Calculated properties

Calculations on vanadium diffusion by exchange with a vacancy in Ni2Al3 in #164 (on the Ni sublattice, in a pair with one Ni vacancy) with r²SCAN yield a Bader charge on V in the most stable configuration of 0.14 e, a local magnetic moment on V in the most stable configuration of 1.88 Bohr magnetons, a defect relaxation volume in the ground state of 4.3 Å3, a closest V-Al contact in the lowest-energy structure of 2.54 Å and a closest V-Ni contact in the lowest-energy structure of 2.76 Å.

Calculations on V migration by the vacancy mechanism in WC in P-6m2 (on W's site, paired with a vacancy of W) with r²SCAN yield a QTAIM (Bader) net atomic charge of V at the saddle point of 1.48 e, a V magnetic moment at the saddle point of 0 Bohr magnetons, a saddle-point relaxation volume of -1.8 Å3 and a shortest V-C interatomic distance at the saddle point of 2.17 Å.

With r²SCAN, we obtain for vanadium diffusing interstitially in iridium monosilicide in #62 (lattice parameters b < a < c) a QTAIM (Bader) net atomic charge of V at the saddle point of 1.24 e, a V magnetic moment at the saddle point of 0.89 Bohr magnetons, a saddle-point relaxation volume of 17.9 Å3, a shortest V-Si interatomic distance at the saddle point of 2.34 Å and a shortest V-Ir interatomic distance at the saddle point of 2.34 Å.

With r2SCAN on r2SCAN+rVV10 geometries, we obtain for a V atom (in Cl2H2NV; bonded to N and 2 Cl, and to O of the surface) of the adsorbed product of the step O-VCl3* + NH3 → O-VCl2(NH2)* + HCl (earlier: VCl4 binds at O-H and loses Cl as HCl) on (101) surface of α-cristobalite SiO2 with a single-silanol density of 4.9 nm⁻² (adsorption density 0.61 nm⁻²) (remark: the product may have lower forms) a V Bader charge (ground state) of 1.92 e and a site-resolved V spin moment in the electronic ground state of 1.02 Bohr magnetons.

With r²SCAN, we obtain for a complex of vanadium incorporated on the Si sublattice and Ga incorporated on the Si sublattice in 4H-silicon carbide in #186 (4H polytype, charge 0, on the Si site with 4 C at 1.89 to 1.90 Å and the Si site with 4 C at 1.88 to 1.89 Å, atom: V with 4 C at 1.87 to 1.94 Å, part of the defect) a net Bader charge on V in the ground state of 1.65 e.